## intermetallic Nb2Mn3Co in R-3m
r²SCAN results
magnetic moment: 0.00 μ_B/atom

## intermetallic V2Pt9Al in P4/mmm
r²SCAN results
magnetic moment: 0.00 μ_B/atom

## Sr3CdIrO6 (strontium cadmium iridium oxide) in R-3c
r²SCAN results
magnetic moment: 0.09 μ_B/atom

## NaIn2PuI6 (sodium indium plutonium iodide) in R3
r2SCAN+rVV10 results
magnetic moment: 0.50 μ_B/atom

## C6H18CoHgN4Sb2Se5 in P-1
r2SCAN+rVV10 results
magnetic moment: 0.00 μ_B/atom

## intermetallic Ta2Co2Ir in P4/mbm
r²SCAN results
magnetic moment: 0.00 μ_B/atom

## HfTiCo2Cu2Al2 in P-4m2
r²SCAN results
magnetic moment: 0.00 μ_B/atom

## Sc2HfCo3 in P4/mmm
r²SCAN results
magnetic moment: 0.21 μ_B/atom

## LaCe2YN4 in P2/m
r²SCAN results
magnetic moment: 0.00 μ_B/atom

## CuMgSi4O10 in P4/ncc
r2SCAN+U results
magnetic moment: 0.06 μ_B/atom

## intermetallic Sc3NbMn8 in P1
r²SCAN results
magnetic moment: 0.00 μ_B/atom

## intermetallic Sr3Zn4Ga2 in C2/m
r²SCAN results
magnetic moment: 0.07 μ_B/atom

## NiCoP2S6 in C2
r2SCAN+rVV10 results
magnetic moment: 0.00 μ_B/atom

## CaPuCl6 (calcium plutonium chloride) in R-3
r2SCAN+U results
magnetic moment: 0.50 μ_B/atom

## Y2VPt3Si4 (yttrium vanadium platinum silicide) in P-4m2
r²SCAN results
magnetic moment: 0.00 μ_B/atom

## RbCe2O4 (rubidium cerium oxide) in Cmcm
r2SCAN+U results
magnetic moment: 0.14 μ_B/atom

## intermetallic YMgZr2 in P4mm
r²SCAN results
magnetic moment: 0.10 μ_B/atom

## Ta4Cr2C3P3 in C2/c
r²SCAN results
magnetic moment: 0.38 μ_B/atom

## intermetallic Rh2Pd3Pt2 in C2/m
r²SCAN results
magnetic moment: 0.66 μ_B/atom

## Bi3CrO7 (bismuth chromium oxide) in C222_1
r2SCAN+U results
magnetic moment: 0.00 μ_B/atom

## FeTaO4 (iron(III) tantalate) in Pnc2
r2SCAN+U results
magnetic moment: 0.00 μ_B/atom

## NiPdO3 (nickel palladium oxide) in C2/c
r2SCAN+U results
magnetic moment: 0.00 μ_B/atom

## Li3SrMnN3 (lithium strontium manganese nitride) in R-3
r²SCAN results
magnetic moment: 0.00 μ_B/atom

## ordered ScIn0.5Al0.5 in P4/mmm
r²SCAN results
magnetic moment: 0.00 μ_B/atom

## CrFeB (chromium iron boride) in P-62m
r²SCAN results
magnetic moment: 0.00 μ_B/atom

## LiUGeO5 in C2/c
r2SCAN+U results
magnetic moment: 0.00 μ_B/atom

## ZnCo(PO4)(OH) in P-1
r2SCAN+U results
magnetic moment: 0.00 μ_B/atom

## Sc2NbMn5B2 (scandium niobium manganese boride) in P4/mbm
r²SCAN results
magnetic moment: 0.99 μ_B/atom

## Rb2KUBr8 in P2/m
r2SCAN+U results
magnetic moment: 0.08 μ_B/atom

## chenite Pb4Cu(SO4)2(OH)6
r²SCAN results
magnetic moment: 0.04 μ_B/atom

## K4La3PaS8 (potassium lanthanum protactinium sulfide) in R-3m
r2SCAN+rVV10 results
magnetic moment: 0.00 μ_B/atom

## Ca8Mn3N8 (calcium manganese nitride) in C2/m
r²SCAN results
magnetic moment: 0.05 μ_B/atom